| Formula | Symmetry | System | Theory | Remark | Result |
|---|---|---|---|---|---|
| Co2GaRh3S8 (0001) | R-3m | - | r²SCAN+rVV10 | - | specific surface energy 1.02 J/m^2 |
| GaGeSe | P-3m1 | - | r²SCAN+D4 with independent particles and HSE06's gap, at long wavelengths | - | static birefringence Δn (IPA) 0.032; zero-frequency IPA refractive index n(0) 2.98 |
| MgCu5Cd4 | P4/m | - | r²SCAN, for the best-conducting or the mean polarisation | - | lowest plasmon energy (best-conducting or mean polarization) 10.46 eV |
| Fr4SeCl2 | Cmmm | - | r2SCAN | - | pressure coefficient of the mean refractive index 128.61 10⁻³ per GPa; highest photoelastic stress coefficient 60.92 per TPa; maximum acousto-optical figure of merit n⁶p²/(ρv³) for longitudinal sound waves 312.94 10⁻¹⁵ s³/kg; largest Brillouin scattering figure of merit n⁷p²/ρv 1113 10⁻⁹ m² s/kg |
| Pd2InSb (101) | P4/mmm | - | PBEsol | - | specific surface energy 0.69 J/m^2 |
| Co3RuB5 | Cmcm | gap: HSE06, wavelength: 248, period: 100, width: 30, height: 150 | Meep, on r²SCAN | - | WGP ER (λ = 248 nm) 39.4 dB; TM transmittance of the wire-grid polarizer at 248 nm 43 % |
| Ca3Mg2Cu2As4 | P-3m1 | carriers: electrons | PBEsol, with HSE06's band energies | - | μn from full matrix elements, maximum over axes 150 cm²/(V s); basal-plane electron mobility (tetragonal, trigonal or hexagonal crystal) 150 cm²/(V s); electron mobility μn parallel to c (tetragonal, trigonal or hexagonal symmetry) 27 cm²/(V s); electron weighted mobility μw (mobility × DOS mass^(3/2)) 220 cm²/(V s); τm (electrons) 27 fs; absolute value of the Seebeck coefficient S at n = 10¹⁸ cm⁻³ (n-type, same model) 500 uV/K |
| Sr2PrY2As4Br | R-3m | - | HSE06 | 4f levels left out | calculated smallest valence-to-conduction band separation at the same k-point 1.19 eV |
| LiBeP | P4/nmm | - | HSE06 with spin-orbit coupling where it matters, over all directions | - | electron effective mass m* 0.33 m_0 |
| YHf3N5 | Cmcm | - | r2SCAN | - | net magnetic moment μ 0.00 μB per atom |
| (NO)(PF6) | P21 | - | r²SCAN+rVV10 | - | shear modulus of elasticity 9 GPa; Young's modulus 24 GPa |
| Ca3Sc4O8 | Cmcm | - | r2SCAN | - | net magnetic moment μ 0.00 μB per atom |
| Zn3Ru8Te19 | Cmc2_1 | - | HSE06 | - | calculated E_gap 0.60 eV |
| WMoTe4 | Pmma | - | HSE06 | - | calculated smallest valence-to-conduction band separation at the same k-point 1.33 eV |
| kesterite Ag2ZnSnTe4 | - | temperature: 300 | Boltzmann equation in PET-MAD, on a structure that the potential relaxed and DFT didn't | - | proportion of lattice thermal conductivity due to interband phonon tunnelling at 300 K (Boltzmann transport, machine-learned interatomic potential) 3.95 %; 4ph share of the total scattering rate of heat-carrying phonons at 300 K (phonon BTE with an ML potential) 20.9 %; phonon MFP at 50% of cumulative κL at 300 K from the Boltzmann transport equation with an MLIP 96.2 nm; a-axis lattice thermal conductivity at 300 K (BTE, machine-learned potential) 1.94 W m⁻¹ K⁻¹; lattice thermal conductivity along the b axis at 300 K from the Boltzmann transport equation with a machine-learning potential 1.94 W m⁻¹ K⁻¹; κL,c(300 K) from MLIP + phonon BTE 1.91 W m⁻¹ K⁻¹ |
| CsBiO3 | Pm-3m | - | r2SCAN | - | crystal density 7.95 g/cm3; energy relative to competing phases 162 meV atom⁻¹; cohesive energy Ec 3.38 eV/atom; DOS at the Fermi level 0.51 per eV per atom |